Simulation summary

## tetragonal Mg3Ag13 in P4mm, #99
DFT-r2SCAN results
formation enthalpy: -0.10 eV/atom

## tetragonal NiRh2ZnC in P4/mmm, #123
DFT-r2SCAN results
formation enthalpy: -0.12 eV/atom

## triclinic BaTi10O20 in P-1, #2
r²SCAN+U results
formation enthalpy: -3.31 eV/atom

## rhombohedral MgIn2IrO6 in R3, #146
DFT-r2SCAN results
formation enthalpy: -1.71 eV/atom

## cubic Cs2LiCo(CN)6 in Fm-3m, #225
DFT-r2SCAN results
formation enthalpy: -0.26 eV/atom

## tetragonal Mn3CoPt12 in P4/mmm, #123
DFT-r2SCAN results
formation enthalpy: -0.41 eV/atom

## monoclinic Cs3La2AcSe6 in C2/m, #12
r²SCAN+rVV10 results
formation enthalpy: -2.10 eV/atom

## monoclinic Rb2Au2PuSe4 in C2/m, #12
r²SCAN+rVV10 results
formation enthalpy: -1.07 eV/atom

## RbNaZn2P2 in P-3m1
DFT-r2SCAN results
formation enthalpy: -0.55 eV/atom

## MgNiAl2 in Pnma
DFT-r2SCAN results
formation enthalpy: -0.39 eV/atom

## monoclinic Ba3GeCl2 in C2/c, #15
r²SCAN+rVV10 results
formation enthalpy: -1.83 eV/atom

## Sc3Ir2Si4 in Pnma
DFT-r2SCAN results
formation enthalpy: -1.03 eV/atom

## Nb5Ru6Sb in Immm
DFT-r2SCAN results
formation enthalpy: -0.28 eV/atom

## hexagonal Ti3V2Ga3 in P63/mcm, #193
DFT-r2SCAN results
formation enthalpy: -0.45 eV/atom

## orthorhombic CaCu2In4 in Pnma, #62
DFT-r2SCAN results
formation enthalpy: -0.26 eV/atom

## rhombohedral Rb2Cu3AcF12 in R-3m, #166
DFT-r2SCAN results
formation enthalpy: -2.71 eV/atom

## tetragonal Zr3TiPd2 in P4mm, #99
DFT-r2SCAN results
formation enthalpy: -0.46 eV/atom

## tetragonal LaNiPdSn2 in P4/nmm, #129
DFT-r2SCAN results
formation enthalpy: -0.73 eV/atom

## trigonal Sc3Cu8Ag in P3m1, #156
DFT-r2SCAN results
formation enthalpy: -0.22 eV/atom

## cubic Zr6Tl2H in Fm-3m, #225
DFT-r2SCAN results
formation enthalpy: -0.24 eV/atom

## BaCeNi2As2 in P-3m1
DFT-r2SCAN results
formation enthalpy: -1.01 eV/atom

## CsCl-type LiAg in Pm-3m, #221
DFT-r2SCAN results
formation enthalpy: -0.16 eV/atom

## trigonal FeMoTe2 in P3m1, #156
r²SCAN+rVV10 results
formation enthalpy: -0.06 eV/atom

## orthorhombic CoNi3As2 in Ibam, #72
DFT-r2SCAN results
formation enthalpy: -0.18 eV/atom